| Compound | Symmetry | Case | Functional | Fermi contact hyperfine field at Fe [T] |
|---|---|---|---|---|
| LiFeGe | P21/m | element: Fe | r2SCAN, contact part | 11.4 |